Simulation summary

- ZrSe2 on HfSSe: HSE06 with r²SCAN's spin-orbit shift computed Eg(HfSSe) 1.41 eV, computed Eg(ZrSe2) 1.08 eV
- B2 CaCd: r²SCAN formation enthalpy -0.37 eV atom⁻¹
- wurtzite-stannite copper cadmium germanium sulfide: DD-r²SCANH with spin-orbit coupling DD-r²SCANH direct–fundamental gap difference Eg,dir − Eg 0.00 eV
- tetragonal GeO2(100) on top of CrN(100), fit 2: r²SCAN+rVV10 interface separation energy 1.37 J/m², shortest interfacial contact distance 1.95 Å, interface dipole potential step ΔV 2.12 eV
- GaAsSb (Sb fraction 0.75)–InAlAs (In fraction 0.9375) heterointerface (substrate: GaAs0.25Sb0.75(001)): HSE06 + SOC ΔEc (In0.9375Al0.0625As relative to GaAs0.25Sb0.75) -0.601 eV, ΔEv (GaAs0.25Sb0.75 relative to In0.9375Al0.0625As) 0.478 eV, computed Eg(GaAs0.25Sb0.75) 0.570 eV, computed Eg(In0.9375Al0.0625As) 0.447 eV
- Ni2Si(001) on top of MgO(100): r²SCAN+rVV10 (remark: this method failed a lab check: work of separation) interface separation energy 1.13 J/m²
- I-4 ZnGa2Te4(100) on Pm-3m BaSnO3(100): r²SCAN+rVV10 with HSE06 band edges ΔEv (ZnGa2Te4 relative to BaSnO3) 0.673 eV, ΔEc (ZnGa2Te4 relative to BaSnO3) -0.372 eV
- AcOBr(001)/Cu2HgSiTe4(001) heterostructure: r²SCAN+rVV10 with HSE06 band edges ΔEv (AcOBr relative to Cu2HgSiTe4) -2.70 eV, ΔEc (AcOBr relative to Cu2HgSiTe4) 1.79 eV
- Sb in contact with AlGaAs2(001): r²SCAN areal energy density of the interface 0.701 J/m²
- La2CrO6 [C2/c]: r²SCAN+rVV10 compression modulus 114 GPa
- PtSi on Ge(111): r²SCAN areal energy density of the interface 0.507 J/m²
- NiSi(111) on top of ZnSnSb2(110): r²SCAN+rVV10 shortest interfacial contact distance 2.42 Å, interface dipole potential step ΔV -0.0145 eV
- P6/mmm ZrB2(0001) on R-3 CaSnO3(0001): r²SCAN+rVV10 shortest interfacial contact distance 2.07 Å, interface dipole potential step ΔV 4.18 eV
- TiSi2(010) [Cmcm] on top of ZnSb(100): r²SCAN+rVV10 shortest interfacial contact distance 2.51 Å, interface dipole potential step ΔV -1.22 eV
- cubic CuI(110) covered by Ti2AlC(0001): r²SCAN+rVV10 with HSE06 band edges (remark: this method failed a lab check: a barrier's change between two metals on one substrate) Ec − EF at the interface 0.959 eV, EF − Ev at the interface 1.60 eV
- Pm-3m YbHg(110) on C2/m AlNbO4(110): r²SCAN+rVV10 shortest interfacial contact distance 2.30 Å, interface dipole potential step ΔV -0.442 eV
- PtSi in contact with GaSb(100): r²SCAN areal energy density of the interface 0.470 J/m²
- 1L WSSe (S side down) in contact with 1T-TaS2: r²SCAN+rVV10 with HSE06 band edges (remark: this method failed a lab check: a barrier's change between two contacts, against spectra) Ec − EF at the interface 1.14 eV, EF − Ev at the interface 0.788 eV
- Sr2Sn(100) on top of InBO3(10-11): r²SCAN+rVV10 interface separation energy 1.89 J/m², shortest interfacial contact distance 2.36 Å, interface dipole potential step ΔV -1.31 eV
- MgBr2(0001)/CuInSe2(101) heterostructure: r²SCAN+rVV10 with HSE06 band edges ΔEv (MgBr2 relative to CuInSe2) -2.34 eV, ΔEc (MgBr2 relative to CuInSe2) 2.37 eV
- Zn3P2(101)/PrNbO4(22-1) heterostructure: r²SCAN+rVV10 with HSE06 band edges (remark: 4f levels left out) ΔEv (Zn3P2 relative to PrNbO4) 3.47 eV, ΔEc (Zn3P2 relative to PrNbO4) -0.594 eV
- P63/mcm Ta5N6(0001) on Im-3m W(110), fit 2: r²SCAN+rVV10 interface separation energy 2.98 J/m², shortest interfacial contact distance 2.71 Å, work function difference (Ta5N6 minus W) -1.03 eV
- GdZnSbO [P4/nmm]: r²SCAN calculated density 7.53 g/cm³, energy above the lowest-energy combination of other phases -11 meV atom⁻¹, cohesive energy (E_coh) 4.56 eV atom⁻¹
- TaN-terminated tungsten carbide-type TaN(10−11)–Ag(001) interface: r²SCAN+rVV10 work of interfacial separation per unit area 1.89 J/m², adhesion energy Wad (capped at twice the metal's surface energy) 1.89 J/m², Young contact angle θY 62.5 degrees, equilibrium interfacial distance d0 2.33 Å